First-principles data

- two-layer MoSSe stack with atomic planes Se, Mo, S, S, Mo, Se from bottom to top, in AbA AbA stacking, compressive normal stress of 2 GPa across the layers, letters run bottom to top, capital letters denote anions: optB86b-vdW (remark: not checked against measurements; sensitive to the choice of valence shells) enthalpy relative to AbA BcB stacking 144.44 meV per unit cell, d$_{int}$ (distance between the layers' facing atomic planes) 3.395 Å